First-principles data

* an extra W atom in amorphous WN, relaxed from the largest voids, mean over sites: DFT (r2SCAN) (remark: a learned potential made the glass) Bader charge of W at its equilibrium site 1.43 e, V<sub>Bader</sub>(W) at the energy minimum 13.5 Å3, on-site magnetic moment of tungsten in its relaxed configuration 0.0 Bohr magnetons, minimum interatomic distance to W at its resting site 1.99 Å
* low quartz (SiO<sub>2</sub>), carbon-for-silicon substitution adjacent to the hydrogen interstitial, charge 0, spin 1/2, about C1 symmetry: r2SCAN on HSE06 geometries (remark: this charge is never the stable one) N↑ − N↓ summed over all C atoms 0.68 electrons, N↑ − N↓ summed over all H atoms 0.01 electrons, N↑ − N↓ summed over all O atoms 0.29 electrons, N↑ − N↓ summed over all Si atoms 0.02 electrons
* O atom loss from gas-phase TiOF⁻ to give TiF⁻: ωB97M-V//ωB97X-D3(BJ) (remark: not checked against measurements; a ground state's spin is unsure) reaction energy for dissociation at 0 K 7.04 eV
* Al(CH3CH(CH2)CH3)2(acac) adsorbed on Al-terminated RuAl(100), acac: acetylacetonate: optB88-vdW//rev-vdW-DF2 (remark: the same calculation in rev-vdW-DF2 missed its lab check on binding energies) harmonic ΔG<sub>ads</sub> at 200 °C, 10 Pa -1.49 eV, harmonic ΔG<sub>ads</sub> at 300 °C, 10 Pa -1.14 eV, harmonic ΔG<sub>ads</sub> at 400 °C, 10 Pa -0.79 eV
* AlFI<sub>2</sub>(a) → AlI<sub>2</sub>(a) + F(a) on RhAl(110)-Al/Rh: rev-vdW-DF2 (remark: this method missed its lab check; only an estimate, as no saddle converged) apparent activation energy relative to the gas-phase reactant -1.79 eV
* InGaZnO<sub>4</sub> [P2/m], fluorine-for-oxygen substitution adjacent to a nitrogen-for-oxygen substitution, Ga and Zn ordered in rows, charge +1, spin 1/2, on the O site with 2 Ga and 2 Zn at a mean 2.03 Å and the O site with 3 In and 1 Zn at a mean 2.12 Å, about Cs symmetry, nucleus: N with 2 Ga at 1.92 Å and 1 Zn at 1.95 Å, part of the defect and with the most spin: r2SCAN on HSE06 geometries ¹⁴N NQCC 4.26 MHz, spin-up minus spin-down electron count in the atom's Voronoi cell 0.835 electrons
* PH3 adsorbed on Si-terminated IrSi(011) (axes b < a < c): rev-vdW-DF2 (remark: this method missed its lab check) adsorption energy, with more negative values meaning stronger binding -1.24 eV
* ZnSe [F-43m], intrinsic stacking fault on (111), under 3% compressive strain along the plane's normal, counting the work against that constant stress: PBEsol on r2SCAN geometries fault-induced potential step ΔV (electron potential energy), crossing towards the cation face 0.013 eV
* C at the Σ7 (0001) twist grain boundary in hcp Ru, interstitial, 0.75 solute atoms per nm²: LAK + Landauer transport (remark: the same calculation in r2SCAN missed its lab check on pure metals' clean boundaries; the solute changed the boundary's structure; may not be converged) additional specific resistance due to the solute -0.027 fΩ m², specific resistance 0.606 fΩ m², average reflection probability R 50.7 %, ballistic Landauer conductance per unit area 0.8356 ×10¹⁵ S/m²
* gas-phase dissociation InMe(NH3)⁺ → InMe⁺ + NH3: ωB97M-V//ωB97X-D3(BJ) (remark: not checked against measurements) reaction energy for dissociation at 0 K 1.14 eV
* the reaction Al(N(CH3)2)3* → Al(N(CH3)2)2* + N(CH3)2* on Al-terminated Al3Ti(110): harmonic transition-state theory on rev-vdW-DF2 (remark: this method missed its lab check on barriers; the saddle has no imaginary mode on a rigid slab; the barrier may be too low, as DFT didn't follow the whole path) log10 of the rate constant of the forward reaction in s⁻¹ at 200 °C 6.0, log10 of the rate constant of the forward reaction in s⁻¹ at 300 °C 7.2, log10 of the rate constant of the forward reaction in s⁻¹ at 400 °C 8.1, log10 of the reverse rate coefficient in s⁻¹ per surface site at 300 °C, for unit coverages of the reacting species 3.0, reactive sticking coefficient at 300 °C (log10) 0.0
* wurtzite ZnO [P6<sub>3</sub>mc], nitrogen-for-oxygen substitution adjacent to a zinc interstitial, charge +2, spin 1/2, about C1 symmetry, nucleus: Zn with 3 O at 1.88 to 2.04 Å, 1 N at 2.04 Å and 1 Zn at 2.51 Å, 2.04 Å from the atom with the most spin: PBEsol on HSE06 geometries ⁶⁷Zn electric quadrupole coupling e²qQ/h -25.3 MHz, spin-up minus spin-down electron count in the atom's Voronoi cell 0.015 electrons
* cubic In<sub>2</sub>O<sub>3</sub>, fluorine interstitial, charge 0, spin 1/2, about C1 symmetry, nucleus: In with 6 O at 2.10 to 2.23 Å, 2.11 Å from the atom with the most spin: hybrid DFT (HSE06) ¹¹⁵In nuclear quadrupole coupling constant 145 MHz, quadrupolar asymmetry parameter η<sub>Q</sub> 0.71, spin-up minus spin-down electron count in the atom's Voronoi cell -0.005 electrons, l = 0 projected spin population in the atom's PAW sphere -0.005 electrons, integrated p spin density inside the atomic PAW sphere -0.006 electrons, atomic d spin population ρ<sub>d</sub> (PAW sphere) 0.001 electrons
* H-covered Si(110) with one adatom bound to each topmost Si, etch step (*Si)(*SiH)2SiH + HF(g) + HF(g) → (*Si)(*SiH)2SiF + HF(g) + H2(g) (HF replacing H, with a second HF as the proton's relay), 1.25 nm² cell: r2SCAN+rVV10 zero-point energy term ΔZPE in the reaction barrier from the adsorbed state -0.09 eV, ZPE correction to E<sub>TS</sub> (referenced to the separated reactants) 0.03 eV, vibrational zero-point term in the energy of co-adsorption of both unreacted molecules 0.12 eV, zero-point vibrational energy (ZPVE) correction to the reaction energy, with reactants and products at infinite separation -0.12 eV
* HfO<sub>2</sub> in the polar orthorhombic Pca2_1 structure with La replacing 3.12% and Al replacing 3.12% of the cations, charge-balanced by vacancies on 1.56% of the O sites, stress-free, one quasi-random Hf30LaAlO63 cell, uniform polarization reversal with the polar and spacer layers swapping roles: r2SCAN+rVV10 (remark: not checked against measurements; another path to the same state is lower) ferroelectric switching barrier 83.7 meV per formula unit
* pair of neutral C and Sb atoms in vacuum, lowest electronic state found, classical scattering by the repulsive part of the potential, by centre-of-mass energy: scalar-relativistic LDA (remark: not checked against measurements) transport cross-section σ<sub>tr</sub> at E = 100 eV 2.82 Å², transport cross-section σ<sub>tr</sub> at E = 300 eV 1.61 Å², transport cross-section σ<sub>tr</sub> at E = 1000 eV 0.771 Å², transport cross-section σ<sub>tr</sub> at E = 3000 eV 0.334 Å²
* an isolated pair of neutral Cd and Te atoms, lowest electronic state found, positive if the Te end is positive: scalar-relativistic r2SCAN dipole moment at a separation of 1.4 Å -1.42 D, dipole moment at a separation of 1.5 Å -1.90 D, dipole moment at a separation of 1.6 Å -2.32 D, dipole moment at a separation of 1.8 Å -3.09 D, dipole moment at a separation of 2 Å -3.77 D, dipole moment at a separation of 2.2 Å -4.36 D
* cubic diamond (C), silicon interstitial, neutral, 2 unpaired electrons, 1e20 defects/cm³: PBEsol (partly with r2SCAN force constants) + T-matrix and Boltzmann transport (remark: the same calculation in r2SCAN missed its lab check; leaves out scattering by the defect's spin or reorientation; from a small supercell, whose images affect the defect strongly) lattice thermal conductivity at 300 K with defect scattering from force-constant changes only (defect mass neglected) 678 W m⁻¹ K⁻¹
* decomposition of surface-bound SiH<sub>3</sub>SiH to surface-bound SiH<sub>3</sub> and SiH on silicon-terminated CoSi<sub>2</sub>(111): harmonic transition-state theory on optB88-vdW//rev-vdW-DF2 (remark: the same calculation in rev-vdW-DF2 missed its lab check on barriers; an earlier saddle may be higher) log10 of the rate constant of the forward reaction in s⁻¹ at 200 °C 6.2, log10 of the rate constant of the forward reaction in s⁻¹ at 300 °C 7.2, log10 of the rate constant of the forward reaction in s⁻¹ at 400 °C 7.9, log10 of the reverse rate coefficient in s⁻¹ per surface site at 300 °C, for unit coverages of the reacting species 4.1
* As<sub>2</sub>Se<sub>3</sub> [C2/m], tin-for-selenium substitution, on the 4i site with 3 As neighbours at a mean 2.64 Å: r2SCAN+rVV10 Bader charge of the Sn atom in charge state 0 0.66 e, Bader charge of the Sn atom in charge state -2 0.50 e
* cubic BAs [F-43m], Ga on B's site, neutral, 1e20 defects/cm³, 300 K, relaxation-time approximation: HSE06 (partly with r2SCAN force constants) + T-matrix and Boltzmann transport (remark: the same calculation in r2SCAN missed its lab check) 50% accumulation frequency of the lattice thermal conductivity 4.3 THz, phonon MFP Λ at κ<sub>cum</sub>/κ<sub>L</sub> = 50% 240 nm
* rutile TiO<sub>2</sub> supercell (8 formula units) with 1 Al and 1 Ta substituting for Ti atoms, lowest arrangement found, (101) film clamped to the lattice of IrO2, space group P1, the ideal rutile cell's axes: r2SCAN+rVV10 (remark: not checked against measurements; for one orientation of the dopants; undoped rutile TiO2 comes out much too soft; includes local shifts around the defects) average polar displacement of Ti along a 0.019 Å, mean Ti polar displacement along the b axis 0.018 Å, average polar shift of Ti in the c direction 0.033 Å, polarization estimated from nominal ionic charges 6.8 μC/cm2
* gas-phase dissociative ionization e⁻ + BuPO3H2 → CH3CHCH2CH2P(O)(OH)2⁺ (rearranged) + H + 2 e⁻, parent molecule: butylphosphonic acid: PBE0-D3(BJ)//ωB97X-D3(BJ) (remark: not checked against measurements) thermodynamic threshold energy at 0 K 9.60 eV
* monoclinic ZrO<sub>2</sub>, rhenium-for-zirconium substitution, net spin 1 μB at charge +2 and 2 μB at charge +1: HISS (remark: such values missed their lab check) 0 K emission peak width (FWHM) for capture of a CBM electron by the +2 charge state 0.59 eV
* LaF<sub>3</sub> (0001), reaction La* + 3 F* + H2O(g) → La vacancy + LaF2(OH)(g) + HF(g) at a top La atom (originally bonded to 9 F), 1.33 nm² cell: RPBE//r2SCAN+rVV10 (remark: r2SCAN+rVV10 missed its lab check on which materials etch) overall reaction energy, normalised to the number of atoms removed 3.77 eV
* Ge–H oxidation in Ge(SiH<sub>3</sub>)<sub>2</sub>(OH)–H (SiGe model cluster) by HO<sub>2</sub>⁻(aq), 3 further explicit waters, etchant at 1 mol/L, multistep oxidation: ωB97M-V/SMD//B3LYP-D4 (remark: this method missed its lab check; probably too high, as this functional overestimates saddles with a long O-O bond; ωB97M-V's barriers for Ge and SiGe are far above those from measured etch rates) overall free-energy barrier ΔG‡ (25 °C, largest climb from the reactants or any earlier minimum) 115.9 kJ mol⁻¹, log10(k<sub>Eyring</sub>/s⁻¹) per bond at 25 °C with 1 mol/L etchant -7.5, log_10 of the per-bond second-order Eyring rate constant (M⁻¹ s⁻¹) at 25 °C in the dilute limit -7.5
* elementary step CH<sub>2</sub>CHCC* + * → CHCHCC* + H* on Mo(111): rev-vdW-DF2 (remark: not checked against measurements) ΔE<sub>rxn</sub> (species adsorbed separately) -0.28 eV
* O vacancy close to the Ge(001)/GeO<sub>2</sub> interface, 0.1 Å into the amorphous GeO2 from interface 2, at a site bonded to 2 Ge: HISS (remark: one site in one model; shallow levels aren't counted) charge state of lowest formation energy over the whole Ge band gap 0.00 e
* hexagonal La2O3 [P-3m1], interstitial O, charge +1, spin 1/2, about Ci symmetry, nucleus: La with 7 O at 2.29 to 2.73 Å, 2.58 Å from the atom with the most spin, mean of 2 alike: hybrid DFT (HSE06) (remark: this charge is never the stable one; the isotropic part lacks core polarization) principal ¹³⁹La hyperfine coupling of smallest magnitude -3.25 MHz, intermediate-magnitude principal value of the ¹³⁹La hyperfine tensor -8.49 MHz, ¹³⁹La A-tensor principal component (largest in magnitude) -8.93 MHz
* nonpolar layered hexagonal ZnO in which the layers are held flat and magnesium substitutes for 25% of the cations by filling neighboring basal layers in sequence, stress-free, Zn36Mg12O48 cell: r2SCAN+rVV10 (remark: not checked against measurements) a-axis lattice parameter 3.438 Å, lattice constant c 4.346 Å
* the gas-phase dissociative electron attachment e⁻ + ZnEt(NH2) → Zn(NH2)⁻ + C2H5: CCSD(T)//ωB97X-D3(BJ) (remark: not checked against measurements) thermodynamic threshold energy at 0 K 1.89 eV
* gas-phase dissociative ionization e⁻ + CuMe → Cu + CH3⁺ + 2 e⁻: PBE0-D3(BJ)//ωB97X-D3(BJ) (remark: not checked against measurements) thermodynamic threshold energy at 0 K 12.29 eV